Computed values

orthorhombic InHCl (space group No. 71), same cell size and shape as InHBr
functional: r2SCAN
remark: doubtful: it relaxed to a cell whose proportions differ from the given one's by over 8%; without LO-TO splitting
top optical phonon: 4422 cm⁻¹

Sr4NiPtCu2P4 (space group Imm2), +2% biaxial strain in the (001) plane
functional: PBEsol
remark: without LO-TO splitting
top optical phonon: 332 cm⁻¹

cubic RuTaAs (space group No. 216)
functional: PET-OMat-S (machine-learned potential)
remark: without LO-TO splitting
top optical phonon: 222 cm⁻¹

orthorhombic GaTi2Ge3 (space group No. 38), (001) plane strained biaxially by +2.4%
functional: PBEsol
remark: without LO-TO splitting
top optical phonon: 275 cm⁻¹